CCSD(T)//ωB97X-D3(BJ) run on electron-induced loss of a singly charged oxygen cation from gas-phase NbO(NH2)3 leaving neutral Nb(NH2)3 and 2 free electrons (remark: not checked against measurements; a large triples correction; a structure keeps a stray imaginary mode) finished: thermochemical onset at 0 K = 21.58 eV
ωB97M-V//ωB97X-D3(BJ) run on the gas-phase dissociative electron attachment e⁻ + InCl2(OPh) → InCl2⁻ + OPh (remark: not checked against measurements) finished: thermochemical onset at 0 K = -1.09 eV
r2SCAN-D4//ωB97X-D3(BJ) run on the gas-phase dissociative ionization e⁻ + Co(SiCl3)(CO)2 → Co(CO)2 + SiCl3⁺ + 2 e⁻ (remark: not checked against measurements; the double hybrid and the other functionals disagree; a ground state's spin is unsure) finished: thermochemical onset at 0 K = 10.04 eV
r2SCAN-D4//ωB97X-D3(BJ) run on gas-phase dissociative electron attachment e⁻ + Si(OMe)3(OAc) → Si(OMe)2(OAc)⁻ (rearranged) + OCH3 (remark: not checked against measurements) finished: thermochemical onset at 0 K = 3.26 eV
r2SCAN-D4//ωB97X-D3(BJ) run on the gas-phase dissociative electron attachment e⁻ + Ga(OMe)3 → Ga(OMe)2 + OCH3⁻ (remark: not checked against measurements) finished: thermochemical onset at 0 K = 2.01 eV
CCSD(T)//ωB97X-D3(BJ) run on gas-phase dissociative electron attachment e⁻ + thiophene → C4H3S (SMILES [c]1ccsc1) + H⁻ (remark: not checked against measurements) finished: thermochemical onset at 0 K = 4.21 eV
B2GP-PLYP-D3(BJ)//ωB97X-D3(BJ) run on gas-phase dissociative ionization e⁻ + TiCpMe → TiCp + CH3⁺ + 2 e⁻ (remark: not checked against measurements; a ground state's spin is unsure) finished: thermochemical onset at 0 K = 12.72 eV
B2GP-PLYP-D3(BJ)//ωB97X-D3(BJ) run on gas-phase dissociative ionization e⁻ + HfF(NMe2)2 → Hf(NMe2)2 + F⁺ + 2 e⁻ (remark: not checked against measurements) finished: thermochemical onset at 0 K = 24.09 eV
PBE0-D3(BJ)//ωB97X-D3(BJ) run on gas-phase dissociative electron attachment e⁻ + InH2(iPr) → InH(iPr) + H⁻ (remark: not checked against measurements) finished: thermochemical onset at 0 K = 2.24 eV
ωB97M-V//ωB97X-D3(BJ) run on gas-phase dissociative ionization e⁻ + MoOCl(OiPr) → MoOCl⁺ + OiPr + 2 e⁻ (remark: not checked against measurements) finished: thermochemical onset at 0 K = 12.45 eV
B2GP-PLYP-D3(BJ)//ωB97X-D3(BJ) run on gas-phase ion-pair formation e⁻ + ZrCpMe2 → ZrCpMe⁺ + CH3⁻ + e⁻ (remark: not checked against measurements) finished: thermochemical onset at 0 K = 8.77 eV
PBE0-D3(BJ)//ωB97X-D3(BJ) run on polar dissociation of an isolated Y(NH2)3 molecule to Y(NH2)2⁺ and NH2⁻ by electron impact (remark: not checked against measurements) finished: thermochemical onset at 0 K = 8.95 eV
CCSD(T)//ωB97X-D3(BJ) run on RhF2⁻ formation by electron attachment to gas-phase RhOF2 with loss of a neutral oxygen atom (remark: not checked against measurements; some of this molecule's thresholds have a large triples correction) finished: thermochemical onset at 0 K = 0.61 eV
CCSD(T)//ωB97X-D3(BJ) run on gas-phase dissociative electron attachment e⁻ + MgCl(OiPr) → Mg(OiPr)⁻ + Cl (remark: not checked against measurements) finished: thermochemical onset at 0 K = 3.52 eV
B2GP-PLYP-D3(BJ)//ωB97X-D3(BJ) run on gas-phase dissociative ionization e⁻ + Hf(NEt2)2 → Hf(NEt2)⁺ + NEt2 + 2 e⁻ (remark: not checked against measurements) finished: thermochemical onset at 0 K = 9.57 eV
PBE0-D3(BJ)//ωB97X-D3(BJ) run on the gas-phase dissociative ionization e⁻ + SiMe(NEt2) → Si(NEt2) + CH3⁺ + 2 e⁻ (remark: not checked against measurements) finished: thermochemical onset at 0 K = 12.96 eV
CCSD(T)//ωB97X-D3(BJ) run on the gas-phase dissociative ionization e⁻ + NMe2Pr → CH3NCH2CH2CH3 + CH3⁺ + 2 e⁻, parent molecule: N,N-dimethylpropylamine finished: thermochemical onset at 0 K = 13.08 eV
B2GP-PLYP-D3(BJ)//ωB97X-D3(BJ) run on WCl2⁻ formation by electron attachment to gas-phase WHCl2 with loss of a neutral hydrogen atom (remark: not checked against measurements; a ground state's spin is unsure) finished: thermochemical onset at 0 K = 0.91 eV
r2SCAN-D4//ωB97X-D3(BJ) run on the gas-phase dissociative electron attachment e⁻ + LaH2(OH) → LaH(OH)⁻ + H (remark: not checked against measurements) finished: thermochemical onset at 0 K = 2.27 eV
r2SCAN-D4//ωB97X-D3(BJ) run on gas-phase dissociative ionization e⁻ + Sn(nBu)Cl2 → Sn(nBu)Cl + Cl⁺ + 2 e⁻ (remark: not checked against measurements) finished: thermochemical onset at 0 K = 15.77 eV
ωB97M-V//ωB97X-D3(BJ) run on the gas-phase ion-pair formation e⁻ + AlMe(OH2) → Al(OH2)⁺ + CH3⁻ + e⁻ (remark: not checked against measurements) finished: thermochemical onset at 0 K = 7.86 eV
ωB97M-V//ωB97X-D3(BJ) run on gas-phase dissociative ionization e⁻ + WO(NMe2) → W(NMe2)⁺ + O + 2 e⁻ (remark: not checked against measurements) finished: thermochemical onset at 0 K = 13.69 eV
ωB97M-V//ωB97X-D3(BJ) run on gas-phase ion-pair formation e⁻ + SnCl(OEt) → SnCl⁻ + OEt⁺ (rearranged) + e⁻ (remark: not checked against measurements) finished: thermochemical onset at 0 K = 8.35 eV
PBE0-D3(BJ)//ωB97X-D3(BJ) run on gas-phase dissociative ionization e⁻ + AlCl2(NEt2) → AlCl2 + NEt2⁺ (rearranged) + 2 e⁻ (remark: not checked against measurements) finished: thermochemical onset at 0 K = 8.90 eV